| compound | system | functional | remark | mean ionization potential (IP) of the top and bottom surfaces [eV] | E_vac − E_CBM averaged over both faces [eV] | calculated bandgap energy (counting any surface states) [eV] |
|---|---|---|---|---|---|---|
| free-standing (100) slab of monoclinic (P21/c) HfO2 with 6 cation layers | with 1 × (O replaced by NH) on each face per 27 Å² cell | HSE06 on r2SCAN+rVV10 geometries | not checked against measurements; sensitive to the arrangement of H; the k-mesh can miss a band edge | 6.82 | 1.65 | 5.17 |